Simulation summary

Within GGA-PBEsol, a single W adatom on the W_0.75Mn_0.25 surface alloy on W(110) (alloyed in the top layer only) (remark: the added element's arrangement is assumed) is found to have a distance to the closest Mn atom at the energetically most favorable site of 2.22 Å, a perpendicular height over the clean surface's highest atom, in the most favorable site of 1.57 Å, a Bader partial charge at the energetically preferred site of -0.13 e and a size of the adatom's Hirshfeld spin moment at its lowest-energy binding site of 0.02 μB.
a single W adatom on the Cu(100) surface whose outermost layer is one-quarter Mn was studied in GGA-PBEsol (remark: the adatom is metastable, as it's lower once it enters or rearranges the surface; functionals disagree on its spin; the added element's arrangement is assumed), where its distance to the closest Mn atom at the energetically most favorable site equals 2.03 Å, its perpendicular height over the clean surface's highest atom, in the most favorable site equals 1.39 Å, its Bader partial charge at the energetically preferred site equals 0.23 e and its size of the adatom's Hirshfeld spin moment at its lowest-energy binding site equals 0.99 μB.